DFT results

LDA on r2SCAN+rVV10 geometries run on a free-standing (001) film of 8 cation layers cut from polar orthorhombic (Pca21) HfO2, polar axis c, with 1 × (F⁻ added on the positive face and O replaced by F on the negative face) per 26 Å² cell (remark: not checked against measurements) finished: surface energy (mean of both faces, relative to the crystal and free HF and H2O at 0 K) = 1.2 J/m2, energy relative to the bulk monoclinic (P21/c) phase and free HF and H2O at 0 K = 304.2 meV per cation, energy of the crystal that it was cut from relative to the bulk monoclinic (P21/c) phase = 48.6 meV per cation, vacuum level at the polarization's positive face minus that at its negative face = -0.77 eV
GGA-PBEsol run on Al at the Σ3 (111)[1-10] symmetric tilt grain boundary in fcc Rh, one solute atom per 0.75 nm² (remark: only its sign in r2SCAN was checked against measurements) finished: Rice-Wang change in the work of separation per solute atom (negative if embrittling) (solute at its most stable site on either fracture surface) = -0.18 eV
r2SCAN+rVV10 run on an O vacancy near the interface of amorphous SiO2 on amorphous InGaZnO4 (model 2), 5.4 Å into the amorphous SiO2 from interface 1, total charge 0, reaction: Si-Si + H2S → Si-SH + H-Si (remark: one path at one site in one model; an end point may not be fully relaxed; more than one step, with one saddle converged; not checked against measurements) finished: reverse barrier = 1.64 eV
r2SCAN-D4/SMD//B3LYP-D4 with 12 explicit outer waters run on loss of H⁺ from [Y(HO2)(H2O)6]²⁺ to form [Y(HO2)(OH)(H2O)5]⁺ in aqueous solution, ligand, in any protonation state: peroxide (remark: the same calculation in ωB97M-V/SMD missed its lab check; the method's mean absolute error on like measurements is 2.6 log units) finished: pKa at 25 °C = 2.9